First-principles data

compound; symmetry; case; method; result; observed
Mg3Zn2Cd4Se9; No. 8; -; PET-MAD-S 1.6 (machine-learned potential); "VRH shear modulus G 18.78 GPa; modulus of elasticity (Hill average) 50.15 GPa; highest Γ-point phonon frequency of the simulation cell 302.6 cm⁻¹; mixing enthalpy with respect to P3m1 MgCd2Se3 and P3m1 MgZn2Se3 -0.491 meV atom⁻¹; Poisson's ratio (Hill) 0.335; longitudinal wave speed cL in a polycrystal 3.993 km/s"; -
Ti6Al7; No. 166; neutral point defect Al_{Ti} (16-fold site), supercell of 52 atoms, under titanium-rich conditions; SevenNet-l3i5 (machine-learned potential); ΔEf 1.23 eV; -
WMoGe2Si2(110) slab; No. 123; 4.6 Å thick layer; HSE12s+SOC; calculated energy gap 0.00 eV; -
wurtzite LiBr(10-10) slab; -; 3.6 Å thick layer; LDA; calculated lowest direct bandgap 5.257 eV; bulk LiBr (rock salt, Fm-3m): band gap = 7.6 eV (mostly low-temperature values)